First-principles data

InGaZnO₄ (amorphous), In atom (neighbours O at 2.04, 2.09, 2.09 and 2.60 Å; nearest metal Ga at 3.20 Å; 1.72 Å from the defect) at an O vacancy (charge +1; the missing O was bonded to 2 In and 1 Ga; nearest metals In at 1.7 Å, Ga at 1.9 Å, In at 2.3 Å, Ga at 3.7 Å and Ga at 3.7 Å) | HSE06 on r²SCAN geometries (remark: a learned potential made the glass; this form is never the stable one in HSE06) | net s spin on the atom (in its PAW sphere) 0.041 electrons | net p spin on the atom (in its PAW sphere) 0.055 electrons | net d spin on the atom (in its PAW sphere) 0.013 electrons